Compound; Case; Functional; Remark; Log10 of the rate constant of the forward reaction in s⁻¹ (250 °C)
amorphous Al2O3 with 7.2 OH per nm²; "reaction C3H7Cl2Si* + H* → C3H8 + Cl2Si* at a full inhibitor layer of trichloro(propyl)silane (bound by Si(nPr)Cl3 + H* → SiC3H7Cl2* + HCl; 2.7 per nm²), 1.11 nm² cell"; transition-state theory on HSE06-D3(BJ)//r2SCAN+rVV10; "r2SCAN+rVV10 missed its lab check on layers' densities and losses; a lower path may exist; one patch of a glass that a learned potential made; the saddle may be that of another motion; the slab has a lower form; with estimated vibrations"; -10.9